Computed values

| crystal | case | functional | remark | result |
|---|---|---|---|---|
| gas-phase reaction TaF4(NMe2) → TaHF4 + MeN=CH2 | - | CCSD(T)//PBE0-D3(BJ) | not checked against measurements; the saddle lies below the separated products | ΔH‡_298K for a single step 188.2 kJ mol⁻¹ |
| the aqueous cleavage of the Sn-N bond of Sn(OH)3-NHSn(OH)3 (a cluster model of the oxidised surface of a nitride of Sn) by H2O2 (keeping its O-O bond) | 3 further explicit waters, etchant at 1 mol/L, a path on which the metal first binds the new group | ωB97M-V/SMD//B3LYP-D4 | this method missed its lab check; includes the metal's uptake of water; the metal may hold too few waters; forms with a further bridge, which can be much lower, were left out | ΔG(separated reactants → reactant complex) at 25 °C -92.4 kJ mol⁻¹; Gibbs energy of the first transition state relative to the separated reactants (Sn-O forms, Sn-O breaks and H transfer, 25 °C) 9.3 kJ/mol; free energy at 25 °C of the intermediate with the bond unbroken and a new non-aqua ligand on the metal centre, relative to the isolated reactants -80.6 kJ mol⁻¹; relative free energy of TS2 at 25 °C (Sn-N cleavage, separated reactants taken as zero) -25.2 kJ mol⁻¹; relative free energy of the product complex (PC) at 25 °C, with the sum of the isolated reactants set to zero -83.0 kJ mol⁻¹ |